Simulation summary

PBEsol ΔSCF on HSE06 geometries run on amorphous SiO2 on an amorphous InGaZnO4 substrate, added Cl atom (bonded to 1 Si at 2.14 Å and 1 Ga at 2.57 Å with an angle of 112°; 0.6 Å into the amorphous InGaZnO4 from the interface) at an O vacancy with added Cl (charge +1; 0.6 Å into the amorphous InGaZnO4 from the interface) in a stack (remark: atoms' shifts narrowly missed their lab check; one small model of the interface; includes a wider rearrangement of the stack) finished: Cl 2p3/2 core level to amorphous InGaZnO4 VBM energy separation (calibrated to one measured peak) = 198.18 eV
HSE06 ΔSCF on r²SCAN+rVV10 geometries run on OH-terminated amorphous InGaZnO4 (6.9 OH nm⁻²), Cl atom (bonded to Zn of the surface; accepting an H bond from O) of reacted GaCl3 (split into Cl2Ga (on O) and Cl (on Zn)), surface concentration Γ = 0.86 nm⁻² (remark: its lab check passed, but had no case like this; one small patch, and a learned potential made the glass; the surface is metastable, as it has a lower form; other products may be lower) finished: E_B(Cl 2p3/2) (adsorbate-free surface E_vac = 0, calibrated to one experimental line) = 203.11 eV
PBEsol ΔSCF on r²SCAN+rVV10 geometries run on OH-terminated amorphous HfO2 (6.7 OH nm⁻²), Cl atom (bonded to B; accepting an H bond from O; one of 2 alike) of intact adsorbed BCl3, surface concentration Γ = 0.84 nm⁻² (remark: its lab check passed, but had no case like this; one small patch, and a learned potential made the glass; a bond of the surface opens) finished: E_B(Cl 2p3/2) (adsorbate-free surface E_vac = 0, calibrated to one experimental line) = 203.95 eV
PBEsol ΔSCF on r²SCAN+rVV10 geometries run on Ru(0001)-(2×2) with 0.25 ML of O in hcp sites, Cl atom (bonded to 2 Ru of the surface) of reacted MoO2Cl2 (split into ClMoO2 (on O and Ru) and Cl (on Ru)), surface concentration Γ = 0.99 nm⁻² (remark: its lab check passed, but had no case like this; other products may be lower) finished: Cl 2p3/2 core-electron binding energy (CEBE) from E_F on a scale anchored to one measured line = 198.40 eV
PBEsol ΔSCF on r²SCAN+rVV10 geometries run on GaN (0001) face with adsorbed chlorine (Cl/top-layer Ga atomic ratio = 0.75), surface Cl atom (bonded to Ga; level with the surface's top heavy atom; one of 3 alike) (remark: its lab check passed, but had no case like this; the slab has an unscreened polarization field) finished: Cl 2p3/2 binding energy (referenced to the vacuum level, calibrated to one measured line) = 204.33 eV
PBEsol ΔSCF on r²SCAN+rVV10 geometries run on Ir(111), with a quarter layer of O in fcc hollows (2×2), Cl atom (in Cl2Si; bonded to Si, and to Ir of the surface) of reacted SiHCl3 (split into Cl2Si (on Ir and O), H (on O) and Cl (on Ir)), coverage 0.98 per nm² (remark: its lab check passed, but had no case like this; other products may be lower) finished: Cl 2p3/2 core-electron binding energy (CEBE) from E_F on a scale anchored to one measured line = 198.96 eV
r²SCAN ΔSCF on r²SCAN+rVV10 geometries run on CoSi2(111) without adsorbates, its outer trilayer consisting of one Co plane between two Si planes, Cl atom (in Cl3Zr; bonded to Zr, and to Si of the surface; one of 2 alike) of reacted ZrCl4 (split into Cl3Zr (on Co and Si) and Cl (on Co and Si)), surface concentration Γ = 0.91 nm⁻² (remark: its lab check passed, but had no case like this; other products may be lower) finished: Cl 2p3/2 core-electron binding energy (CEBE) from E_F on a scale anchored to one measured line = 198.74 eV
PBEsol ΔSCF on r²SCAN+rVV10 geometries run on clean Mo(110) surface, Cl atom (bonded to 3 Mo of the surface; one of 3 alike) of the adsorbed product of the step TiCl2* → TiCl* + Cl* (earlier: TiCl4 dissociates at its bond to Cl, then the fragment gives Cl to the face), surface concentration Γ = 0.89 nm⁻² (remark: its lab check passed, but had no case like this; the product may have lower forms) finished: Cl 2p3/2 core-electron binding energy (CEBE) from E_F on a scale anchored to one measured line = 199.42 eV
r²SCAN ΔSCF on r²SCAN+rVV10 geometries run on α-cristobalite SiO2(101) with 4.9 Q³ silanols/nm², Cl atom (in AlClH2N; bonded to Al) of the adsorbed product of the step O-AlCl2* + NH3 → O-AlCl(NH2)* + HCl (earlier: AlCl3 monomer binds at O-H and loses Cl as HCl), surface concentration Γ = 0.61 nm⁻² (remark: its lab check passed, but had no case like this; the product may have lower forms) finished: E_B(Cl 2p3/2) (adsorbate-free surface E_vac = 0, calibrated to one experimental line) = 205.06 eV
PBEsol ΔSCF on r²SCAN+rVV10 geometries run on OH-terminated amorphous Al2O3 (7.2 OH nm⁻²), Cl atom (bonded to Al of the surface) of reacted HCl (split into Cl (on Al) and H (on O)), surface concentration Γ = 0.90 nm⁻² (remark: its lab check passed, but had no case like this; one small patch, and a learned potential made the glass; the surface is metastable, as it has a lower form; other products may be lower) finished: E_B(Cl 2p3/2) (adsorbate-free surface E_vac = 0, calibrated to one experimental line) = 204.07 eV
r²SCAN ΔSCF on r²SCAN+rVV10 geometries run on clean Cu(111) surface, Cl atom (in Cl4Mo; bonded to Mo, and to 2 Cu of the surface; one of 2 alike) of the adsorbed product of the step MoCl5 → MoCl4* + Cl*, surface concentration Γ = 1.14 nm⁻² (remark: its lab check passed, but had no case like this; the product may have lower forms) finished: Cl 2p3/2 core-electron binding energy (CEBE) from E_F on a scale anchored to one measured line = 198.46 eV
r²SCAN ΔSCF on r²SCAN+rVV10 geometries run on AlN(0001), with NH2 on three in four of the top Al atoms and NH3 on the rest, Cl atom (in Cl5Si2; bonded to Si; one of 5 alike) of reacted Si2Cl6 (split into Cl5H2NSi2 (with NH2 from the slab, with no bond to the surface) and Cl (on Al)), coverage 1.00 per nm² (remark: its lab check passed, but had no case like this; the slab has an unscreened polarization field; the slab's own field lowers the top's lines by roughly 0.55 eV against the substrate's; other products may be lower) finished: E_B(Cl 2p3/2) (adsorbate-free surface E_vac = 0, calibrated to one experimental line) = 204.61 eV
RPBE ΔSCF on r²SCAN+rVV10 geometries run on pristine (010) facet of Pnma NiSi (smallest lattice constant b), Cl atom (bonded to B, and to Si of the surface) of intact adsorbed BCl3, surface concentration Γ = 0.89 nm⁻² (remark: its lab check passed, but had no case like this; the thin slab distorts; the surface is metastable, as it has a lower form; at best metastable, as a reacted form is lower) finished: Cl 2p3/2 core-electron binding energy (CEBE) from E_F on a scale anchored to one measured line = 199.44 eV
r²SCAN ΔSCF on r²SCAN+rVV10 geometries run on bare (110) face of RuAl, Cl atom (bonded to Si, and to Ru of the surface; one of 2 alike) of intact adsorbed SiMeCl3, surface concentration Γ = 1.00 nm⁻² (remark: its lab check passed, but had no case like this; at best metastable, as a reacted form is lower) finished: Cl 2p3/2 core-electron binding energy (CEBE) from E_F on a scale anchored to one measured line = 200.53 eV
PBEsol ΔSCF on r²SCAN+rVV10 geometries run on (110)-oriented GaAs whose outermost Ga atoms each carry one OH and whose outermost As atoms each carry one H, Cl atom (in Cl3Hf; bonded to Hf; Cl-Hf 2.43 Å; one of 2 alike) of the adsorbed product of the step O-H* + HfCl4 → O-HfCl3* + HCl, surface concentration Γ = 0.74 nm⁻² (remark: its lab check passed, but had no case like this; the surface is metastable, as it has a lower form; the product may have lower forms) finished: E_B(Cl 2p3/2) (adsorbate-free surface E_vac = 0, calibrated to one experimental line) = 203.27 eV
PBEsol ΔSCF on r²SCAN+rVV10 geometries run on hydroxyl-covered MgO(111) bearing 13.1 bridge-bonded OH per nm², Cl atom (in ClMoO2; bonded to Mo; accepting an H bond from O) of the adsorbed product of the step O-H* + MoO2Cl2 → O-MoO2Cl* + HCl, surface concentration Γ = 1.09 nm⁻² (remark: its lab check passed, but had no case like this; the product may have lower forms) finished: E_B(Cl 2p3/2) (adsorbate-free surface E_vac = 0, calibrated to one experimental line) = 201.46 eV
PBEsol ΔSCF on r²SCAN+rVV10 geometries run on bare Rh(111), Cl atom (bonded to Al, and to Rh of the surface) of intact adsorbed AlMe2Cl, coverage 1.01 per nm² (remark: its lab check passed, but had no case like this; partly dissociated, with a bond stretched by over 18%; at best metastable, as a reacted form is lower) finished: Cl 2p3/2 core-electron binding energy (CEBE) from E_F on a scale anchored to one measured line = 198.52 eV
PBEsol ΔSCF on r²SCAN+rVV10 geometries run on unpassivated silicon (100) in the p(2×2) tilted-dimer structure, Cl atom (in Cl3Hf; bonded to Hf; one of 3 alike) of the adsorbed product of the step HfCl4 → HfCl3* + Cl*, surface concentration Γ = 0.85 nm⁻² (remark: its lab check passed, but had no case like this; the product may have lower forms) finished: E_B(Cl 2p3/2) (adsorbate-free surface E_vac = 0, calibrated to one experimental line) = 203.55 eV
HSE06 ΔSCF on r²SCAN+rVV10 geometries run on H-terminated Si0.5Ge0.5(100)-(2×1) (one H per dimer atom), Cl atom (in Cl2HMoO; bonded to Mo; one of 2 alike) of reacted MoO2Cl2 (split into Cl2HMoO (with H from the slab, on Ge) and O (on Si)), surface concentration Γ = 0.82 nm⁻² (remark: its lab check passed, but had no case like this; one random arrangement of the alloy; other products may be lower; less sure, as electrons probably drifted into a level that the hole pulls down) finished: E_B(Cl 2p3/2) (adsorbate-free surface E_vac = 0, calibrated to one experimental line) = 203.84 eV
r²SCAN ΔSCF on r²SCAN+rVV10 geometries run on bare TiSi2 (001) substrate (C54 phase), Cl atom (in Cl4Ta; bonded to Ta) of reacted TaCl5 (split into Cl4Ta (on Si and Ti) and Cl (on Ti)), surface concentration Γ = 0.64 nm⁻² (remark: its lab check passed, but had no case like this; the thin slab distorts; the surface is metastable, as it has a lower form; other products may be lower) finished: Cl 2p3/2 core-electron binding energy (CEBE) from E_F on a scale anchored to one measured line = 198.79 eV
PBEsol ΔSCF on r²SCAN+rVV10 geometries run on bare Al(111), Cl atom (bonded to Al of the surface) of the adsorbed product of the step MoOCl4 → MoOCl3* + Cl*, coverage 0.91 per nm² (remark: its lab check passed, but had no case like this; the product may have lower forms) finished: Cl 2p3/2 core-electron binding energy (CEBE) from E_F on a scale anchored to one measured line = 198.05 eV
RPBE ΔSCF on r²SCAN+rVV10 geometries run on bare W(110), Cl atom (bonded to Si, and to W of the surface) of intact adsorbed SiMe3Cl, coverage 0.88 per nm² (remark: its lab check passed, but had no case like this; at best metastable, as a reacted form is lower) finished: Cl 2p3/2 core-electron binding energy (CEBE) from E_F on a scale anchored to one measured line = 199.94 eV
RPBE ΔSCF on r²SCAN+rVV10 geometries run on bare (100) face of TiN, Cl atom (bonded to Ti of the surface) of the adsorbed product of the step MoCl5 → MoCl4* + Cl*, surface concentration Γ = 0.86 nm⁻² (remark: its lab check passed, but had no case like this; the product may have lower forms) finished: Cl 2p3/2 core-electron binding energy (CEBE) from E_F on a scale anchored to one measured line = 197.84 eV
PBEsol ΔSCF on r²SCAN+rVV10 geometries run on zinc-blende ZnS(110), with one H2S for each top Zn, a third of them split into SH and H, Cl atom (in ClMoO2; bonded to Mo) of the adsorbed product of the step S-H* + MoO2Cl2 → S-MoO2Cl* + HCl, surface concentration Γ = 0.82 nm⁻² (remark: its lab check passed, but had no case like this; the surface is metastable, as it has a lower form; the product may have lower forms) finished: E_B(Cl 2p3/2) (adsorbate-free surface E_vac = 0, calibrated to one experimental line) = 204.15 eV